DFT results

According to transition-state theory on optB88-vdW//r2SCAN+rVV10 (no better than guessing on published processes), the initial uptake of bis(ethylcyclopentadienyl)ruthenium after the inhibitor methoxytrimethylsilane (100 Pa; a layer with a one-molecule gap in each cell wherever it stays) on bare Ru(0001) versus methylated amorphous SiO$_2$ (a model of SiOCH), with 2.8 Si-CH$_3$ and 1.4 OH per nm² (precursor supplied at 10 Pa) (remark: r2SCAN+rVV10 missed its lab check on sticking probabilities; first steps on ideal surfaces, not a film's selectivity; one patch of a glass that a learned potential made; the slab may have a lower form; this approach missed its lab check on selectivity; uptake on Ru(0001) is rough; uptake on SiOCH may be too high) has a log10 of the uptake rate on Ru(0001) over that on SiOCH (250 °C) of 11.3 and a log10 of the uptake rate on Ru(0001) over that on SiOCH (350 °C) of 8.6.